Simulation summary

At the SOGGA level, LaYSc8Ni10 (I4/mmm, no. 139) (remark: doubtful: it includes the strain energy of another functional's geometry) shows an energy of mixing ΔE_mix (reference states: YSc4Ni5 and LaSc4Ni5, both in space group P4/mmm) of 7.818 meV/atom.